Simulation summary

compound  theory  specific interfacial energy [J m⁻²]
Gd3Si5 deposited on silicon(110), with interfacial Mg  r²SCAN  0.91
ZrW2 on Si(110)  r²SCAN  -0.19
Y3Au2 deposited on InAlP2(001)  r²SCAN  -1.47
tungsten diboride deposited on indium arsenide (110)  r²SCAN  1.97
Y5Si3 deposited on silicon(111), with interfacial C  r²SCAN  0.33
VIr on β-Ga2O3(-201)  r²SCAN  1.80
Gd3Si5 deposited on silicon(111)  r²SCAN  0.28
ZrOs2 deposited on gallium nitride (10-10)  r²SCAN  1.08